With r2SCAN+D3(BJ), we obtain for AsS2 (space group P42nm) a density of states within about 0.4 eV of the Fermi level of 0.215 states/eV per atom.

Calculations on NpAlGa (space group P6/mmm) (P6/mmm order with 40% unlike pairs) with GGA-PBEsol yield a density of states within about 0.4 eV of the Fermi level of 1.564 states/eV per atom, a spin polarisation near the Fermi level of 39.49 %, a largest spin moment on one atom of 3.084 μB and an energy relative to the P6/mmm order with 20% unlike pairs of 0.278 meV/atom.

Calculations on Al₄CoNb₄Pt₃ (space group Pm) with GGA-PBEsol yield a density of states within about 0.4 eV of the Fermi level of 0.627 states/eV per atom.

Calculations on Cu₈PbPt₆Sn (space group P1̄) ((001) in-plane biaxial strain of -0.5%) with HSE yield a density of states within about 0.4 eV of the Fermi level of 0.234 states/eV per atom.

With GGA-PBEsol, we obtain for C₂GeNb (space group P3m1) (lattice fixed to that of NbSiC₂) a density of states within about 0.4 eV of the Fermi level of 0.329 states/eV per atom.

Calculations on Co2Ni3Si10 (space group Immm) (+1.2% biaxial strain in the (001) plane) with GGA-PBEsol yield a density of states within about 0.4 eV of the Fermi level of 0.189 states/eV per atom, an energy relative to the unstrained cell of 3.749 meV/atom and a mean in-plane stress, positive in tension of 3.796 GPa.

Calculations on AlCu₁₀In (space group P6̄2m) ((0001) in-plane biaxial strain of -2%) with r²SCAN yield a density of states within about 0.4 eV of the Fermi level of 0.267 states/eV per atom, an energy relative to the unstrained cell of 10.15 meV/atom and a mean in-plane stress, positive in tension of -6.809 GPa.

With GGA-PBEsol, we obtain for AlGaIn₂Pt₁₂ (space group I4/mmm) a density of states within about 0.4 eV of the Fermi level of 0.626 states/eV per atom.

Calculations on Ag₈In₃Sn (space group R3m) with SG4 (remark: doubtful: the k-mesh, or the interpolation on it, may be too coarse) yield a density of states within about 0.4 eV of the Fermi level of 0.330 states/eV per atom.

Calculations on Mo2Re2S7Se (space group P3m1) (at 1 GPa) with HSE12s+SOC yield a density of states within about 0.4 eV of the Fermi level of 0.307 states/eV per atom.

Calculations on Al₈CoIrPt₄ (space group C2/m) with HSE yield a density of states within about 0.4 eV of the Fermi level of 0.129 states/eV per atom.

With BEEF-vdW, we obtain for HfTiSe4 (space group P-1) a density of states within about 0.4 eV of the Fermi level of 0.270 states/eV per atom.

With HSE, we obtain for Nb2Ni (space group Cmmm) (Cmmm order) a density of states within about 0.4 eV of the Fermi level of 0.804 states/eV per atom.

With GGA-PBEsol, we obtain for As₃BiGa₄ (space group Amm2) (Pm ordering) a density of states within about 0.4 eV of the Fermi level of 0.061 states/eV per atom and an energy relative to the Amm2 order of 0.000 meV/atom.

With MS-B86bl, we obtain for S₂Se₅TeZr₄ (space group P3m1) ((0001) in-plane biaxial strain of +1.5%) (remark: doubtful) a density of states within about 0.4 eV of the Fermi level of 0.232 states/eV per atom.

Calculations on Sc3CoAg2 (space group Cmmm) (+2.4% biaxial strain in the (001) plane) with HSE yield a density of states within about 0.4 eV of the Fermi level of 0.562 states/eV per atom, an energy relative to the unstrained cell of 8.179 meV/atom and a mean in-plane stress, positive in tension of 2.926 GPa.

With MS-PBEl, we obtain for O₈Ta₃Zn₂ (space group C2/m) a density of states within about 0.4 eV of the Fermi level of 0.290 states/eV per atom.

With GGA-PBEsol, we obtain for InGa6Sb5As2 (space group R3m) (+3% biaxial strain in the (0001) plane, other dimensions held) a density of states within about 0.4 eV of the Fermi level of 0.074 states/eV per atom, an energy relative to the unstrained cell of 18.58 meV/atom and a mean in-plane stress, positive in tension of 3.440 GPa.

With BEEF-vdW, we obtain for HfSnTe₄ (space group P3̄m1) a density of states within about 0.4 eV of the Fermi level of 0.381 states/eV per atom.

With r2SCAN+rVV10, we obtain for C₁₈H₁₂CuS₁₂ (space group P1̄) ((010) in-plane biaxial strain of +0.75%) a density of states within about 0.4 eV of the Fermi level of 0.134 states/eV per atom, an energy relative to the unstrained cell of 0.158 meV/atom and a mean in-plane stress, positive in tension of 0.275 GPa.

With r²SCAN, we obtain for RhRu₅ (space group C2/m) a density of states within about 0.4 eV of the Fermi level of 0.858 states/eV per atom.

Calculations on Ni6Pd2Sn3Sb (space group Pmm2) (+1% uniaxial strain along [001]) with r2SCAN+rVV10 yield a density of states within about 0.4 eV of the Fermi level of 0.614 states/eV per atom, an energy relative to the unstrained cell of 0.737 meV/atom and a uniaxial stress, positive in tension of 1.436 GPa.

Calculations on InPd (space group Pnma) with r²SCAN yield a density of states within about 0.4 eV of the Fermi level of 0.366 states/eV per atom.

Calculations on C₄MoSi₃ (space group Fmm2) (Amm2 ordering) with GGA-PBEsol (remark: doubtful: it relaxed to a cell whose proportions differ from the given one's by over 8%) yield a density of states within about 0.4 eV of the Fermi level of 0.513 states/eV per atom and an energy relative to the Pmm2 order of 79.33 meV/atom.

Calculations on Al₃Lu₉O₂ (space group P3̄m1) with BEEF-vdW yield a density of states within about 0.4 eV of the Fermi level of 0.709 states/eV per atom.

With SG4, we obtain for Al₇As₃N₃Sb (space group Imm2) a density of states within about 0.4 eV of the Fermi level of 0.129 states/eV per atom.

With OFR2, we obtain for Zr4CoNi3Ge4 (space group I-42m) a density of states within about 0.4 eV of the Fermi level of 0.696 states/eV per atom.

Calculations on SnTe₂ (space group Pa3̄) with GGA-PBEsol (remark: doubtful) yield a density of states within about 0.4 eV of the Fermi level of 0.569 states/eV per atom.

With HISS, we obtain for Ag₆AlMg₈Sn (space group I4/mmm) a density of states within about 0.4 eV of the Fermi level of 0.261 states/eV per atom.

With SG4, we obtain for Cu₂HfScSi₂ (space group P2₁/m) (+2.4% equibiaxial strain in (100), other strain components zero) a density of states within about 0.4 eV of the Fermi level of 0.453 states/eV per atom.

With r²SCAN, we obtain for CoNi₃Ti₄ (space group Fmm2) (lattice fixed to that of Mn₄CoNi₃) a density of states within about 0.4 eV of the Fermi level of 0.910 states/eV per atom.

With GGA-PBEsol, we obtain for Fe4MnCoPt4Ni2 (space group P4mm) a density of states within about 0.4 eV of the Fermi level of 0.976 states/eV per atom, a spin polarisation near the Fermi level of -39.90 % and a largest spin moment on one atom of 3.320 μB.